{"formula": "Sr-Ga compound Sr5Ga3", "sg": "No. 140", "xc": "DFT-r2SCAN", "net moment [μB/atom]": 0.1}
{"formula": "Ca-Ir-Al compound Ca2Ir3Al9", "sg": "No. 63", "xc": "DFT-r2SCAN", "bulk modulus [GPa]": 120}
{"formula": "K2CaP2O6", "sg": "R-3m", "xc": "DFT-HSE06", "theoretical least direct gap [eV]": 7.04}
{"formula": "BiScSe2 (bismuth scandium selenide)", "sg": "No. 166", "case": "(01-12)-oriented surface", "xc": "r²SCAN+rVV10", "work function [eV]": 4.5}